Calculated properties

DFT-PBEsol predicts that RP-structured Ba3Ti2O7 ((001) film at 0% biaxial strain, space group Fmm2, the ideal Ruddlesden-Popper cell's axes a ≤ b) (remark: the same calculation in r2SCAN+rVV10 missed its lab check; functionals disagree on how polar it is; the cell is polar, so this may be a frozen ferroelectric's response; r2SCAN+rVV10 missed a lab check of how strain shifts anatase's soft mode) has a frequency of the soft mode polarized along a of 144 cm-1, a frequency of the b-polarised soft phonon of 144 cm-1, a frequency of the c-polarised soft phonon of 136 cm-1, a relative weight of the soft mode in the phonon part of the permittivity (E ∥ a) of 0.53, a b-axis soft-mode contribution normalized to the b-axis ionic dielectric constant of 0.53 and a fraction of the c-axis ionic permittivity due to the soft mode of 0.10.
DFT-PBEsol gives a rutile cell of 8 TiO2 formula units in which cerium replaces 2 of the titanium atoms (one quasi-random supercell, fully relaxed lattice, P1 symmetry, parent rutile axes a ≤ b) (remark: the same calculation in r2SCAN+rVV10 missed its lab check; the rutile cell is partly reconstructed; the cell is polar, so this may be a frozen ferroelectric's response; undoped rutile TiO2 comes out much too soft) a frequency of the soft mode polarized along a of 56 cm-1, a frequency of the b-polarised soft phonon of 49 cm-1, a frequency of the c-polarised soft phonon of 196 cm-1, a relative weight of the soft mode in the phonon part of the permittivity (E ∥ a) of 0.11, a b-axis soft-mode contribution normalized to the b-axis ionic dielectric constant of 0.22 and a fraction of the c-axis ionic permittivity due to the soft mode of 0.10.
DFT-PBEsol gives a rutile-based superlattice of TiO2 and ZrO2 layered parallel to the (001) plane (1 and 3 cation planes in turn, stress-free, space group Cmmm, the ideal rutile cell's axes a ≤ b) (remark: the same calculation in r2SCAN+rVV10 missed its lab check; undoped rutile TiO2 comes out much too soft) a frequency of the soft mode polarized along a of 152 cm-1, a frequency of the b-polarised soft phonon of 152 cm-1, a frequency of the c-polarised soft phonon of 92 cm-1, a relative weight of the soft mode in the phonon part of the permittivity (E ∥ a) of 0.39, a b-axis soft-mode contribution normalized to the b-axis ionic dielectric constant of 0.39 and a fraction of the c-axis ionic permittivity due to the soft mode of 0.47.
r²SCAN+rVV10 predicts that anatase-phase TiO2 in which 1 Al and 1 V replace Ti atoms in a cell of 8 formula units (lowest-energy config. found, stress σ = 0, s.g. P2, ideal anatase axes a ≤ b) (remark: this method missed its lab check; functionals disagree on whether it's polar; the cell is polar, so this may be a frozen ferroelectric's response) has a frequency of the soft mode polarized along a of 54 cm-1, a frequency of the b-polarised soft phonon of 54 cm-1, a frequency of the c-polarised soft phonon of 54 cm-1, a relative weight of the soft mode in the phonon part of the permittivity (E ∥ a) of 0.22, a b-axis soft-mode contribution normalized to the b-axis ionic dielectric constant of 0.22 and a fraction of the c-axis ionic permittivity due to the soft mode of 0.12.
r²SCAN+rVV10 gives perovskite BaTiO3 with 1 Ba for Ti and 1 O vacancy in 8 formula units (lowest arrangement found, stress-free, space group Cm, pseudocubic axes a ≤ b ≤ c) (remark: this method missed its lab check; the cell is polar, so this may be a frozen ferroelectric's response) a frequency of the soft mode polarized along a of 28 cm-1, a frequency of the b-polarised soft phonon of 28 cm-1, a frequency of the c-polarised soft phonon of 155 cm-1, a relative weight of the soft mode in the phonon part of the permittivity (E ∥ a) of 0.10, a b-axis soft-mode contribution normalized to the b-axis ionic dielectric constant of 0.10 and a fraction of the c-axis ionic permittivity due to the soft mode of 0.16.
DFT (LDA) predicts that rutile-structured TiO2 with Ti-site co-substitution of 1 Al and 1 Ta per 8-f.u. supercell ((110) film, +2% biaxial misfit strain, most stable of the configurations tested, P1 phase, ideal rutile frame with a ≤ b) (remark: the same calculation in r2SCAN+rVV10 missed its lab check; for one orientation of the dopants; the cell is polar, so this may be a frozen ferroelectric's response; r2SCAN+rVV10 missed a lab check of how strain shifts anatase's soft mode; undoped rutile TiO2 comes out much too soft) has a frequency of the soft mode polarized along a of 35 cm-1, a frequency of the b-polarised soft phonon of 35 cm-1, a frequency of the c-polarised soft phonon of 74 cm-1, a relative weight of the soft mode in the phonon part of the permittivity (E ∥ a) of 0.14, a b-axis soft-mode contribution normalized to the b-axis ionic dielectric constant of 0.62 and a fraction of the c-axis ionic permittivity due to the soft mode of 0.51.
DFT (LDA) gives rutile TiO2 with 2 Ti replaced by Y and 1 oxygen vacancy in a supercell of 8 formula units (pseudomorphic (110) film on IrO2, lowest-energy arrangement identified, space group P1, parent rutile axes, a ≤ b) (remark: the same calculation in r2SCAN+rVV10 missed its lab check; the rutile cell is partly reconstructed; functionals disagree on how polar it is; for one orientation of the dopants; the cell is polar, so this may be a frozen ferroelectric's response; r2SCAN+rVV10 missed a lab check of how strain shifts anatase's soft mode; undoped rutile TiO2 comes out much too soft) a frequency of the soft mode polarized along a of 223 cm-1, a frequency of the b-polarised soft phonon of 236 cm-1, a frequency of the c-polarised soft phonon of 76 cm-1, a relative weight of the soft mode in the phonon part of the permittivity (E ∥ a) of 0.15, a b-axis soft-mode contribution normalized to the b-axis ionic dielectric constant of 0.14 and a fraction of the c-axis ionic permittivity due to the soft mode of 0.19.
DFT (LDA) gives RP-structured Sr5Ti4O13 ((001) film at -0.5% biaxial strain, space group Ccce, the ideal Ruddlesden-Popper cell's axes a ≤ b) (remark: the same calculation in r2SCAN+rVV10 missed its lab check; r2SCAN+rVV10 missed a lab check of how strain shifts anatase's soft mode) a frequency of the soft mode polarized along a of 92 cm-1, a frequency of the b-polarised soft phonon of 92 cm-1, a frequency of the c-polarised soft phonon of 185 cm-1, a relative weight of the soft mode in the phonon part of the permittivity (E ∥ a) of 0.10, a b-axis soft-mode contribution normalized to the b-axis ionic dielectric constant of 0.10 and a fraction of the c-axis ionic permittivity due to the soft mode of 0.19.